Simulation summary

GaAs, point defect W_i, charge +1, spin 1/2, about C3v symmetry, nucleus: As with 4 Ga at 2.46 to 2.50 Å and 1 W at 2.89 Å, 2.89 Å from the atom with the most spin, mean of 3 alike
functional: HSE06
remark: the isotropic part lacks core polarization; in a test radical the isotropic part was over 25% off the all-electron value
⁷⁵As isotropic hfcc: -9.28 MHz
axial component T of the As-75 hyperfine tensor (A∥ = a_iso + 2T): -3.09 MHz